DFT results

When an In atom (neighbours O at 2.07, 2.09, 2.11, 2.13 and 2.36 Å; nearest metal In at 3.26 Å; 1.96 Å from the defect) at an O vacancy with one H 3.2 Å away (charge 0; as H on metal; the missing O was bonded to 4 In; the metals nearest to the vacant site are In at 1.9 Å, In at 2.0 Å, In at 2.4 Å, In at 3.8 Å and In at 3.8 Å) in amorphous In-Ga oxide (In:Ga = 3:1) is calculated with LAK on r2SCAN geometries (remark: not checked against measurements; a learned potential made the glass; it may ionize in a larger cell; the isotropic part lacks core polarization; this form is never the stable one in HSE06), the A$_{iso}$(¹¹⁵In) is 405 MHz, the principal value of A(¹¹⁵In) with the smallest magnitude is 383 MHz, the ¹¹⁵In hyperfine coupling tensor principal component (intermediate in magnitude) is 387 MHz and the A$_{max}$(¹¹⁵In) (hyperfine principal value of largest magnitude) is 445 MHz. We ran HSE06 on r2SCAN geometries on an In atom (neighbours O at 2.08, 2.16, 2.21, 2.25, 2.25 and 2.35 Å; nearest metal Ga at 3.09 Å; 4.0 Å from the defect) at an O vacancy with one H 2.1 Å away (charge 0; as H on metal; the missing O was bonded to 2 In and 1 Zn; the metals nearest to the vacant site are In at 2.1 Å, In at 2.1 Å, Zn at 2.4 Å, Zn at 3.6 Å and Zn at 3.6 Å) in a-InGaZnO$_4$ (low density, 5.53 g/cc) (remark: not checked against measurements; a learned potential made the glass; the structure isn't a minimum in HSE06; it may ionize in a larger cell; this method's Ga and In couplings were 30 to 70% too small in two measured radicals; the isotropic part lacks core polarization; this form is never the stable one in HSE06) and found that its A$_{iso}$(¹¹⁵In) is 64.4 MHz, its principal value of A(¹¹⁵In) with the smallest magnitude is 64.3 MHz, its ¹¹⁵In hyperfine coupling tensor principal component (intermediate in magnitude) is 64.4 MHz and its A$_{max}$(¹¹⁵In) (hyperfine principal value of largest magnitude) is 64.6 MHz. When an In atom (neighbours O at 2.11, 2.11, 2.11, 2.16 and 2.17 Å; nearest metal In at 3.06 Å; 4.85 Å from the defect) at an O vacancy with one H 2.0 Å away (charge 0; as H on metal; the missing O was bonded to 2 In and 2 Zn; the metals nearest to the vacant site are In at 2.1 Å, In at 2.2 Å, Zn at 2.2 Å, Zn at 2.4 Å and Zn at 3.4 Å) in amorphous In-Ga-Zn oxide (In:Ga:Zn = 2:1:1) is calculated with r²SCAN (remark: not checked against measurements; a learned potential made the glass; it may ionize in a larger cell; this method's Ga and In couplings were 30 to 70% too small in two measured radicals; the isotropic part lacks core polarization; this form is never the stable one in HSE06), the A$_{iso}$(¹¹⁵In) is 116 MHz, the principal value of A(¹¹⁵In) with the smallest magnitude is 114 MHz, the ¹¹⁵In hyperfine coupling tensor principal component (intermediate in magnitude) is 115 MHz and the A$_{max}$(¹¹⁵In) (hyperfine principal value of largest magnitude) is 119 MHz. When an In atom (neighbours O at 2.11, 2.11, 2.13, 2.17, 2.27 and 2.37 Å; nearest metal In at 3.16 Å; 4.71 Å from the defect) at an O vacancy holding one H (charge 0; as H on metal; the missing O was bonded to 2 In and 1 Ga; nearest metals Ga at 2.0 Å, In at 2.0 Å, In at 2.1 Å, In at 3.7 Å and Ga at 3.7 Å) in a-In-Ga-O (cation ratio In:Ga = 1:1) is calculated with HSE06 on r2SCAN geometries (remark: not checked against measurements; a learned potential made the glass; it may ionize in a larger cell; this method's Ga and In couplings were 30 to 70% too small in two measured radicals; the isotropic part lacks core polarization; this form is never the stable one in HSE06), the A$_{iso}$(¹¹⁵In) is 148 MHz, the principal value of A(¹¹⁵In) with the smallest magnitude is 145 MHz, the ¹¹⁵In hyperfine coupling tensor principal component (intermediate in magnitude) is 146 MHz and the A$_{max}$(¹¹⁵In) (hyperfine principal value of largest magnitude) is 152 MHz. We ran r²SCAN on an In atom (neighbours O at 2.08, 2.10, 2.18 and 2.35 Å; H at 1.78 Å; nearest metal Zn at 3.07 Å; 1.78 Å from the defect) at an O vacancy with one H 2.7 Å away (charge 0; as H on metal; the missing O was bonded to 2 In and 2 Zn; the metals nearest to the vacant site are In at 2.0 Å, Zn at 2.0 Å, In at 2.2 Å, Zn at 2.7 Å and Ga at 3.6 Å) in amorphous In-Ga-Zn-O (In:Ga:Zn = 5:1:6) (remark: not checked against measurements; a learned potential made the glass; this method's Ga and In couplings were 30 to 70% too small in two measured radicals; the isotropic part lacks core polarization; this form is never the stable one in HSE06) and found that its A$_{iso}$(¹¹⁵In) is -115 MHz, its principal value of A(¹¹⁵In) with the smallest magnitude is -97.0 MHz, its ¹¹⁵In hyperfine coupling tensor principal component (intermediate in magnitude) is -121 MHz and its A$_{max}$(¹¹⁵In) (hyperfine principal value of largest magnitude) is -127 MHz. We ran HSE06 on r2SCAN geometries on an In atom (neighbours O at 2.07, 2.14, 2.14, 2.17, 2.23 and 2.57 Å; nearest metal Ga at 2.94 Å; 5.16 Å from the defect) at an O vacancy holding one H (charge 0; as H on metal; the missing O was bonded to 1 In, 1 Ga and 1 Zn; nearest metals Ga at 1.8 Å, Zn at 2.2 Å, In at 2.5 Å, Zn at 3.2 Å and Ga at 3.2 Å) in amorphous In-Ga-Zn-O (In:Ga:Zn = 1:2:1) (remark: not checked against measurements; a learned potential made the glass; this method's Ga and In couplings were 30 to 70% too small in two measured radicals; the isotropic part lacks core polarization; this form is never the stable one in HSE06) and found that its A$_{iso}$(¹¹⁵In) is 67.3 MHz, its principal value of A(¹¹⁵In) with the smallest magnitude is 65.7 MHz, its ¹¹⁵In hyperfine coupling tensor principal component (intermediate in magnitude) is 65.8 MHz and its A$_{max}$(¹¹⁵In) (hyperfine principal value of largest magnitude) is 70.3 MHz. When an In atom (neighbours O at 2.10, 2.11, 2.14, 2.16, 2.31 and 2.37 Å; nearest metal In at 2.99 Å; 4.02 Å from the defect) at an O vacancy with one H 3.3 Å away (charge 0; as H on metal; the missing O was bonded to 2 In, 1 Ga and 1 Zn; the metals nearest to the vacant site are In at 1.9 Å, In at 2.0 Å, In at 2.6 Å, In at 2.8 Å and Ga at 3.4 Å) in amorphous In-Ga-Zn-O (In:Ga:Zn = 2:3:1) is calculated with LAK on r2SCAN geometries (remark: not checked against measurements; a learned potential made the glass; the isotropic part lacks core polarization; this form is never the stable one in HSE06), the A$_{iso}$(¹¹⁵In) is 56.7 MHz, the principal value of A(¹¹⁵In) with the smallest magnitude is 55.8 MHz, the ¹¹⁵In hyperfine coupling tensor principal component (intermediate in magnitude) is 56.5 MHz and the A$_{max}$(¹¹⁵In) (hyperfine principal value of largest magnitude) is 57.7 MHz. We ran LAK on r2SCAN geometries on an In atom (neighbours O at 2.10, 2.15, 2.18, 2.18, 2.21 and 2.42 Å; nearest metal Ga at 2.98 Å; 3.75 Å from the defect) at an O vacancy holding one H (charge 0; as H on metal; the missing O was bonded to 3 Ga; nearest metals Ga at 2.1 Å, Ga at 2.3 Å, Ga at 2.5 Å, Ga at 3.2 Å and In at 3.4 Å) in a-In-Ga-O (cation ratio In:Ga = 1:5) (remark: not checked against measurements; a learned potential made the glass; the isotropic part lacks core polarization; this form is never the stable one in HSE06) and found that its A$_{iso}$(¹¹⁵In) is 57.3 MHz, its principal value of A(¹¹⁵In) with the smallest magnitude is 56.5 MHz, its ¹¹⁵In hyperfine coupling tensor principal component (intermediate in magnitude) is 56.9 MHz and its A$_{max}$(¹¹⁵In) (hyperfine principal value of largest magnitude) is 58.4 MHz. We ran r²SCAN on an In atom (neighbours O at 2.08, 2.12, 2.29 and 2.33 Å; nearest metal Ga at 3.09 Å; 3.02 Å from the defect) with the most spin in its sphere at an O vacancy holding one H (charge 0; as H on metal; the missing O was bonded to 1 In and 2 Ga; nearest metals Ga at 1.7 Å, Ga at 2.1 Å, In at 3.0 Å, Ga at 3.2 Å and Ga at 3.3 Å) in amorphous In-Ga-Zn oxide (In:Ga:Zn = 1:4:1) (remark: not checked against measurements; a learned potential made the glass; it may ionize in a larger cell; this method's Ga and In couplings were 30 to 70% too small in two measured radicals; the isotropic part lacks core polarization; this form is never the stable one in HSE06) and found that its A$_{iso}$(¹¹⁵In) is 7262 MHz, its principal value of A(¹¹⁵In) with the smallest magnitude is 7184 MHz, its ¹¹⁵In hyperfine coupling tensor principal component (intermediate in magnitude) is 7187 MHz and its A$_{max}$(¹¹⁵In) (hyperfine principal value of largest magnitude) is 7415 MHz. When an In atom (neighbours O at 2.15, 2.16, 2.19 and 2.44 Å; nearest metal Zn at 3.03 Å; 1.8 Å from the defect) with the most spin in its sphere at an O vacancy with one H 3.0 Å away (charge 0; as H on metal; the missing O was bonded to 2 In and 2 Zn; the metals nearest to the vacant site are In at 1.8 Å, Zn at 2.1 Å, Zn at 2.1 Å, Zn at 2.5 Å and Zn at 3.4 Å) in amorphous In-Ga-Zn-O (In:Ga:Zn = 2:1:3) is calculated with HSE06 on r2SCAN geometries (remark: not checked against measurements; a learned potential made the glass; the structure isn't a minimum in HSE06; this method's Ga and In couplings were 30 to 70% too small in two measured radicals; the isotropic part lacks core polarization; this form is never the stable one in HSE06), the A$_{iso}$(¹¹⁵In) is 3265 MHz, the principal value of A(¹¹⁵In) with the smallest magnitude is 3188 MHz, the ¹¹⁵In hyperfine coupling tensor principal component (intermediate in magnitude) is 3192 MHz and the A$_{max}$(¹¹⁵In) (hyperfine principal value of largest magnitude) is 3415 MHz. When the metal with the most spin at an O vacancy holding one H (charge 0; with one electron trapped on metals) in amorphous In-Ga-Zn-O (In:Ga:Zn = 4:1:1) is calculated with LAK on r2SCAN geometries (remark: not checked against measurements; a learned potential made the glass; the isotropic part lacks core polarization; such forms are almost never the stable ones; most sites may ionize in a larger cell; some sites aren't minima in HSE06), the A$_{iso}$ for ¹¹⁵In (mean, 5 In sites) is 2934 MHz, the Fermi-contact term of the ¹¹⁵In hyperfine interaction (lowest value among 5 sites where that atom is In) is 1493 MHz, the Fermi-contact term of the ¹¹⁵In hyperfine interaction (highest value among 5 sites where that atom is In) is 4881 MHz and the A$_{iso}$ of ¹¹⁵In, 1σ scatter over 5 sites where that is In is 1383 MHz. When an In atom (neighbours O at 2.06, 2.10, 2.14, 2.18 and 2.28 Å; nearest metal Ga at 3.06 Å; 3.8 Å from the defect) at an O vacancy holding one H (charge 0; as H on metal; the missing O was bonded to 4 In; nearest metals In at 2.0 Å, In at 2.3 Å, In at 2.4 Å, Ga at 3.4 Å and Ga at 3.6 Å) in amorphous In-Ga oxide (In:Ga = 1:2) is calculated with r²SCAN (remark: not checked against measurements; a learned potential made the glass; it may ionize in a larger cell; this method's Ga and In couplings were 30 to 70% too small in two measured radicals; the isotropic part lacks core polarization; this form is never the stable one in HSE06), the A$_{iso}$(¹¹⁵In) is 365 MHz, the principal value of A(¹¹⁵In) with the smallest magnitude is 364 MHz, the ¹¹⁵In hyperfine coupling tensor principal component (intermediate in magnitude) is 364 MHz and the A$_{max}$(¹¹⁵In) (hyperfine principal value of largest magnitude) is 366 MHz. We ran LAK on r2SCAN geometries on an In atom (neighbours O at 2.07, 2.13, 2.15, 2.16 and 2.36 Å; nearest metal Zn at 3.03 Å; 4.94 Å from the defect) at an O vacancy (charge +1; the missing O was bonded to 4 Zn; nearest metals Zn at 1.8 Å, Zn at 2.1 Å, Zn at 3.1 Å, Zn at 3.2 Å and In at 3.4 Å) in amorphous In-Ga-Zn-O (In:Ga:Zn = 1:1:4) (remark: not checked against measurements; a learned potential made the glass; it may ionize in a larger cell; the isotropic part lacks core polarization; this form is never the stable one in HSE06) and found that its A$_{iso}$(¹¹⁵In) is 88.0 MHz, its principal value of A(¹¹⁵In) with the smallest magnitude is 86.0 MHz, its ¹¹⁵In hyperfine coupling tensor principal component (intermediate in magnitude) is 86.0 MHz and its A$_{max}$(¹¹⁵In) (hyperfine principal value of largest magnitude) is 90.0 MHz. When an In atom (neighbours O at 2.07, 2.12, 2.19, 2.26 and 2.37 Å; H at 2.06 Å; nearest metal Ga at 3.16 Å; 2.06 Å from the defect) at an O vacancy with one H 2.8 Å away (charge 0; as H on metal; the missing O was bonded to 2 In and 1 Ga; the metals nearest to the vacant site are Ga at 1.8 Å, Ga at 2.3 Å, In at 2.4 Å, Zn at 2.5 Å and In at 2.9 Å) in amorphous In-Ga-Zn-O (In:Ga:Zn = 4:2:3) is calculated with LAK on r2SCAN geometries (remark: not checked against measurements; a learned potential made the glass; it may ionize in a larger cell; the isotropic part lacks core polarization; this form is never the stable one in HSE06), the A$_{iso}$(¹¹⁵In) is 110 MHz, the principal value of A(¹¹⁵In) with the smallest magnitude is 99.0 MHz, the ¹¹⁵In hyperfine coupling tensor principal component (intermediate in magnitude) is 101 MHz and the A$_{max}$(¹¹⁵In) (hyperfine principal value of largest magnitude) is 131 MHz. When an In atom (neighbours O at 2.09, 2.12, 2.14, 2.16 and 2.37 Å; nearest metal Ga at 3.08 Å; 4.77 Å from the defect) at an O vacancy with one H 4.7 Å away (charge 0; as H on metal; the missing O was bonded to 1 In and 2 Zn; the metals nearest to the vacant site are In at 1.6 Å, Zn at 2.2 Å, Zn at 2.4 Å, Zn at 3.1 Å and Ga at 3.4 Å) in amorphous In-Ga-Zn oxide (In:Ga:Zn = 1:1:2) is calculated with r²SCAN (remark: not checked against measurements; a learned potential made the glass; it may ionize in a larger cell; this method's Ga and In couplings were 30 to 70% too small in two measured radicals; the isotropic part lacks core polarization; this form is never the stable one in HSE06), the A$_{iso}$(¹¹⁵In) is 316 MHz, the principal value of A(¹¹⁵In) with the smallest magnitude is 311 MHz, the ¹¹⁵In hyperfine coupling tensor principal component (intermediate in magnitude) is 312 MHz and the A$_{max}$(¹¹⁵In) (hyperfine principal value of largest magnitude) is 325 MHz.